{"formula": "HfV₃O₈", "sg": "P2/m, no. 10", "xc": "PBEsol+U", "magnetization M [μB per atom]": 0.25}
{"formula": "InVTe₄", "sg": "P2/m, no. 10", "case": "biaxially strained by +0.75% in the (001) plane", "xc": "LDA", "magnetization M [μB per atom]": 0.00}